Calculated properties

## bare Mo(110) slab, triethylaluminium adsorbed, simulation cell cross-section 1.12 nm²
r2SCAN+rVV10 results
adsorption energy for molecular (undissociated) adsorption, negative if favorable: -2.61 eV